second intermediate in the aqueous cleavage of the Si-C bond of Si(OH)F2-CH3 (a cluster model of a low-k organosilicate) by HF2⁻, 3 further explicit waters, etchant at 1 mol/L, associative path; at this point: adduct
functional: B3LYP-D4/C-PCM
d(Si–C) for the bond to the leaving group: 1.916 Å

gaseous SiMe3(NH2)
functional: PBE0-D3(BJ)
d_Si-C (central atom-ligand bond): 1.869 Å
d_Si-N (central atom-ligand bond): 1.732 Å
central Si atomic charge from intrinsic atomic orbitals: 1.31 e
Bader charge of the central Si atom: 2.94 e

gas-phase insertion Si(CH3)3(N(CH3)2) + SiH2 → CH3N(CH3)Si(CH3)2SiH2CH3
functional: ωB97X-D3(BJ)
silicon–carbon distance across the broken bond in the product: 3.47 Å
Mayer bond index for the cleaved Si-C bond in the product: 0.00
Si-Si distance (new bond in the product): 2.33 Å
Si-Si Mayer bond order (new bond in the product): 0.93
interatomic distance R(Si-C) of the newly created bond in the product: 1.88 Å
MBO of the newly formed Si–C bond in the product: 1.11

gaseous Si(iBu)Cl2, name: dichloro(isobutyl)silicon
functional: ωB97X-D3(BJ)
distance from the silicon centre to a ligand carbon atom: 1.872 Å
distance from the silicon centre to a ligand chlorine atom: 2.059 Å
C-Si-Cl bond angle (min.): 108 °
largest angle subtended at Si by C and Cl: 109 °
Cl-Si-Cl bond angle: 108 °

first transition state in the aqueous cleavage of the Si-C bond of Si(OH)3-CH2SiH3 (a cluster model of SiC or SiCO) by HF, 3 further explicit waters, etchant at 1 mol/L, dissociative path; at this point: H transfer
functional: B3LYP-D4/C-PCM
d(Si–C) for the bond to the leaving group: 1.942 Å
unsigned wavenumber of the imaginary mode: 742 cm-1

gaseous Si(nPr)Cl2⁻, singlet, anion of: dichloro(propyl)silicon
functional: ωB97X-D3(BJ)
distance from the silicon centre to a ligand carbon atom: 1.929 Å
distance from the silicon centre to a ligand chlorine atom: 2.218 Å
∠C–Si–Cl: 97 °
Cl-Si-Cl bond angle: 98 °

transition state of the gas-phase silylation Si(CH3)3(N(CH3)2) + Si2H6 → CH3N(CH3)Si(CH3)2SiH3 + SiH3CH3, singlet-state reaction
functional: ωB97X-D3(BJ)
bond-forming Si···C distance: 2.04 Å
BO_Mayer(Si–C) of the forming bond: 0.67

product complex of the gas-phase reaction CoCp(CO)2 + Si(CH3)(OSiH3)3 → Co(CH3)(CO)2 + Si(OSiH3)3(cyclo[CHCHCHCHCH]), singlet; second reactant: a molecular model of a methyl; surface modeled: a low-k organosilicate
functional: ωB97X-D3(BJ)
Si-C internuclear distance for the bond formed in going from reactants to products: 1.86 Å
bond order (Mayer) of the Si–C bond formed on going from reactants to products: 1.06

first transition state in the aqueous cleavage of the Si-C bond of Si(OH)2F-CH2SiH3 (a cluster model of SiC or SiCO) by OH⁻, 3 further explicit waters, etchant at 1 mol/L, associative path; at this point: Si-O forms and 2 H transfers
functional: B3LYP-D4/C-PCM
d(Si–C) for the bond to the leaving group: 1.873 Å
unsigned wavenumber of the imaginary mode: 235 cm-1
d(Si–O) of the forming bond: 2.072 Å
entering group–reaction centre–leaving group angle: 86 °

gaseous SiMeF2⁺, singlet, cation of: difluoro(methyl)silicon
functional: ωB97X-D3(BJ)
Si–C separation: 1.803 Å
distance from the silicon centre to a ligand fluorine atom: 1.539 Å
∠C–Si–F: 123 °
F-Si-F bond angle: 114 °

first transition state in the aqueous cleavage of the Si-C bond of SiF3-CH2SiH3 (a cluster model of SiC or SiCO) by water, 3 further explicit waters, in pure water, associative path; at this point: Si-O forms
functional: B3LYP-D4/C-PCM
d(Si–C) for the bond to the leaving group: 1.834 Å
unsigned wavenumber of the imaginary mode: 142 cm-1
d(Si–O) of the forming bond: 2.272 Å
entering group–reaction centre–leaving group angle: 85 °

third transition state in the aqueous cleavage of the Si-C bond of Si(OSiH3)(OH)2-CH3 (a cluster model of a low-k organosilicate) by water, 3 further explicit waters, in pure water, associative path; at this point: Si-C breaks and 2 H transfers
functional: B3LYP-D4/C-PCM
d(Si–C) for the bond to the leaving group: 2.296 Å
unsigned wavenumber of the imaginary mode: 1204 cm-1

the transition state of the gas-phase ligand exchange Ni(CH2CHCH2)Cp + SiH3N(CH3)2 → Ni(N(CH3)2)Cp + SiH3CH2CHCH2, triplet path
functional: ωB97X-D3(BJ)
bond-forming Si···C distance: 2.06 Å
BO_Mayer(Si–C) of the forming bond: 0.77

product complex of the vapor-phase ligand redistribution Rh(CH2CHCH2)3 + SiH2I2 → Rh(CH2CHCH2)2I + SiH2ICH2CHCH2, spin singlet
functional: ωB97X-D3(BJ)
Si-C internuclear distance for the bond formed in going from reactants to products: 1.87 Å
bond order (Mayer) of the Si–C bond formed on going from reactants to products: 1.07

the second transition state in the aqueous cleavage of the Si-C bond of Si(OH)3-C2H5 (a cluster model of a low-k film, as made or after a plasma) by OH⁻, 3 further explicit waters, etchant at 1 mol/L, associative path; at this point: Si-C breaks and H transfer
functional: B3LYP-D4/C-PCM
d(Si–C) for the bond to the leaving group: 2.553 Å
unsigned wavenumber of the imaginary mode: 1000 cm-1

gaseous SiMe(NCO)⁺, doublet, cation of: (isocyanato)(methyl)silicon
functional: ωB97X-D3(BJ)
distance from the silicon centre to a ligand carbon atom: 1.850 Å
Si–N separation: 1.638 Å
∠C–Si–N: 116 °

gas-phase reaction Si(CH3)3(N(CH3)2) + Si(CH3)(OSiH3)3 → Si(CH3)4 + Si(OSiH3)3(N(CH3)2), second reactant: a molecular model of a methyl; surface modeled: a low-k organosilicate
functional: ωB97X-D3(BJ)
r_Si–C (new bond in product 1): 1.88 Å
Mayer's bond order for the new silicon-carbon bond in the first-listed product: 1.12
Hirshfeld atomic charge of silicon in product 1: 0.39 e
d(Si–N) of the new bond in the second product: 1.69 Å
Mayer bond index for the Si-N bond formed in the second product: 1.21
Hirshfeld partial charge on Si at the reaction center of the second product: 0.57 e

transition state of the gas-phase reaction Hf(CH3)2Cp2 + SiH(OSiH3)3 → HfH(CH3)2Cp + Si(OSiH3)3(cyclo[CHCHCHCHCH]), singlet path; second reactant: a molecular model of a hydride; surface modeled: silica
functional: ωB97X-D3(BJ)
remark: another of the model's groups binds in the highest saddle, which may lie too low
bond-forming Si···C distance: 2.72 Å
BO_Mayer(Si–C) of the forming bond: 0.21

gas-phase ligand-exchange intermediate (reactants Rh(CH2CHCH2)(CO)2 + Si2H6, products RhH(CO)2 + CH2CHCH2SiH2SiH3), singlet spin state, its reacting bonds limited to the old rhodium–carbon and the new rhodium–hydrogen
functional: ωB97X-D3(BJ)
Si-C internuclear distance for the bond formed in going from reactants to products: 3.19 Å
bond order (Mayer) of the Si–C bond formed on going from reactants to products: 0.08

the intermediate in the aqueous oxidation of the Si-C bond of Si(OH)3-CH2SiH3 (a cluster model of SiC or SiCO) by H2O2, 3 further explicit waters, etchant at 1 mol/L, multistep oxidation; at this point: adduct
functional: B3LYP-D4/C-PCM
d(Si–C) for the bond to the leaving group: 1.883 Å

second transition state in the aqueous cleavage of the Si-C bond of Si(OH)2F-CH2SiH3 (a cluster model of SiC or SiCO) by OH⁻, 3 further explicit waters, etchant at 1 mol/L, associative path; at this point: Si-C breaks and H transfer
functional: B3LYP-D4/C-PCM
d(Si–C) for the bond to the leaving group: 2.734 Å
unsigned wavenumber of the imaginary mode: 245 cm-1

the transition state of the gas-phase ligand exchange Si(CH3)3(N(CH3)2) + SiH2Cl2 → SiCl(CH3)2(N(CH3)2) + SiH2ClCH3, singlet path
functional: ωB97X-D3(BJ)
interatomic distance R(Si-C) of the cleaving bond: 2.69 Å
Mayer bond order for the Si-C bond being cleaved: 0.19
interatomic distance R(Si-Cl) of the cleaving bond: 2.37 Å
Mayer bond order for the Si-Cl bond being cleaved: 0.66
bond-forming Si···Cl distance: 3.38 Å
BO_Mayer(Si–Cl) of the forming bond: 0.13

second transition state in the aqueous cleavage of the Si-C bond of Si(OH)3-CH2Cl (a cluster model of a low-k film, as made or after a plasma) by HF, 3 further explicit waters, etchant at 1 mol/L, associative path; at this point: Si-C breaks and 2 H transfers
functional: B3LYP-D4/C-PCM
d(Si–C) for the bond to the leaving group: 2.779 Å
unsigned wavenumber of the imaginary mode: 391 cm-1

gaseous Si(nPr)(OMe)3
functional: PBE0-D3(BJ)
d_Si-C (central atom-ligand bond): 1.853 Å
smallest Si-O interatomic distance, central atom to ligand: 1.631 Å
max. Si-O bond length (central atom to ligand): 1.642 Å
central Si atomic charge from intrinsic atomic orbitals: 1.69 e
Bader charge of the central Si atom: 3.17 e

transition state of the gas-phase ligand exchange SiCl(CH3)3 + SiH3N(CH3)2 → SiCl(CH3)2(N(CH3)2) + SiH3CH3, singlet-state reaction
functional: ωB97X-D3(BJ)
interatomic distance R(Si-C) of the cleaving bond: 2.35 Å
Mayer bond order for the Si-C bond being cleaved: 0.44
interatomic distance R(Si-N) of the cleaving bond: 1.89 Å
Mayer bond order for the Si-N bond being cleaved: 0.69
bond-forming Si···N distance: 1.84 Å
BO_Mayer(Si–N) of the forming bond: 0.76

gaseous SiMe(SiH3)⁺, doublet, cation of: methyl(silyl)silicon
functional: ωB97X-D3(BJ)
distance from the silicon centre to a ligand carbon atom: 1.833 Å
Si–Si separation: 2.387 Å
C-Si-Si angle (at the central atom): 120 degrees

gas-phase ligand-exchange pathway from SiH3N(CH3)2 + Al(CH3)3 to SiH2(CH3)(N(CH3)2) + AlH(CH3)2
functional: ωB97X-D3(BJ)
r_Si–C (new bond in product 1): 1.87 Å
Mayer's bond order for the new silicon-carbon bond in the first-listed product: 1.10
Hirshfeld atomic charge of silicon in product 1: 0.36 e
d(Al–H) of the new bond in the second product: 1.59 Å
Mayer bond index for the Al-H bond formed in the second product: 0.94
q_Hirshfeld(Al) in product 2: 0.55 e

third transition state in the aqueous cleavage of the Si-C bond of SiF3-CH2SiH3 (a cluster model of SiC or SiCO) by HF2⁻, 3 further explicit waters, etchant at 1 mol/L, associative path; at this point: Si-C breaks and 3 H transfers
functional: B3LYP-D4/C-PCM
d(Si–C) for the bond to the leaving group: 2.178 Å
unsigned wavenumber of the imaginary mode: 1275 cm-1